DFT results

| crystal | case | functional | ground-state Bader charge of Ru [e] | Bader charge of Ru with the core hole (hole charge included) [e] |
|---|---|---|---|---|
| Ru(0001), with a quarter layer of O in hcp hollows (2×2) | surface Ru atom (bonded to H and 9 Ru; 1.2 Å below the adsorbate-free surface's top heavy atom) beside intact adsorbed SiMe4, coverage 0.99 per nm² | r2SCAN on r2SCAN+rVV10 geometries | 0.04 | -0.24 |